{"compound": "interstitial H near the interface of amorphous Y2O3 on amorphous SiO2", "system": "3.8 Å into the amorphous Y2O3 from interface 1, bonded to 1 O at charge +2, bonded to 3 Y at charge -1", "method": "HISS", "remark": "one site in one model; a metastable level in HSE06; includes a wider rearrangement of the stack; the H stays a proton, with its electrons on the stack's own atoms; not converged with the cell's size; its depth differs with its charge; the same calculation in HSE06 missed its lab check", "transition level above valence band of amorphous Y2O3 (0/-1) [eV]": 2.75}